| compound | case | method | remark | result |
|---|---|---|---|---|
| amorphous phase of In-Ga-Zn-O with 3:1:2 cation stoichiometry | In atom (with a share of the trapped electrons; neighbours O at 2.06, 2.15 and 2.16 Å; nearest metal In at 2.87 Å; 1.28 Å from the defect) at an O vacancy holding one H (charge -1; as H on metal; the missing O was bonded to 2 In and 2 Zn; nearest metals In at 1.3 Å, In at 1.7 Å, In at 2.8 Å, Zn at 3.8 Å and Ga at 3.8 Å) | LAK on r2SCAN geometries | such values missed their lab check, which had only other elements; a learned potential made the glass; metals trap two of the electrons, and in HSE06 such forms are almost never as stable as charge +1 | quadrupole coupling constant C_Q of ¹¹⁵In 379 MHz; asymmetry parameter η of the electric field gradient tensor 0.57 |
| low-cristobalite SiO<sub>2</sub> (101) facet carrying trimethylsilyloxy groups at 2.4/nm² and OH at 2.4/nm² | surface O atom (bonded to H and Si, and to B of the adsorbate; 3.2 Å below the adsorbate-free surface's top heavy atom) beside intact adsorbed BF3, coverage 0.61 per nm² | r2SCAN on r2SCAN+rVV10 geometries | one of several forms of this termination | Q<sub>Bader</sub> of O (ground state) -1.48 e; net Bader charge of the core-ionized oxygen atom, core-hole charge included -1.03 e |
| a perfect crystal of bcc Mo | pulled normal to (112) at 0 K with the lateral lattice held and no shear, in its smallest cell, which allows no slip, tension positive | PBEsol | - | axial stress at an applied strain of 34.5% 45.5 GPa; axial stress at an applied strain of 35.25% 45.5 GPa; axial stress at an applied strain of 36% 45.4 GPa; axial stress at an applied strain of 39% 45.2 GPa; axial stress at an applied strain of 42% 44.7 GPa |
| bcc W(110)/O (3.5 atoms/nm²)/bcc W(110) interface | listed from the bottom up, close-packed rows parallel | r²SCAN | an idealized interface | net Bader charge of the O normalized to interface area -4.3 e/nm² |